Formula; System; Functional; Remark; Result
dimerized Si0.5Ge0.5(100) with OH at the Si end and H at the Ge end of each dimer, on alternating sides of the row; etch step (*Ge)(*GeH)(*Si)Si(OH) + HF(g) → (*Ge)(*Si)SiF(OH) + *GeH2 (HF breaking the Si-Ge dimer bond), at the Si that starts bonded to O at 1.66, Si at 2.36, Ge at 2.40 and Ge at 2.46 Å, whose 2.46 Å bond breaks, 1.22 nm² cell; transition-state theory on rev-vdW-DF2//r2SCAN+rVV10; "r2SCAN+rVV10 missed its lab check on barriers; one random arrangement of the alloy"; "log10 of the rate constant of crossing the barrier in s⁻¹ (from the adsorbed state, 25 °C) -12.1; log10 of the rate constant of crossing the barrier in s⁻¹ (from the adsorbed state, 250 °C) -1.4; log10 of the rate constant of crossing the barrier in s⁻¹ (from the adsorbed state, 600 °C) 4.3"
amorphous In-Ga-Zn-O (In:Ga:Zn = 4:1:1); "O atom (neighbours Ga at 1.83 Å (which has 4 O), In at 2.15 Å (4 O), In at 2.15 Å (5 O); 2.47 Å from the defect) at interstitial H (charge -1; as H on metal; nearest metals In at 1.9 Å, In at 2.0 Å, In at 2.7 Å, In at 2.9 Å and In at 3.5 Å)"; r²SCAN; "not checked against measurements; a learned potential made the glass; usually not the lowest form at this charge; without the cell's charged background, about 0.2 eV higher per unit of positive charge; with the core hole its sign may differ"; "initial-state O 1s binding-energy shift (relative to its element's mean in the defect-free film) -0.15 eV; initial-state O 1s binding-energy shift (relative to the same atom without the defect) -0.50 eV"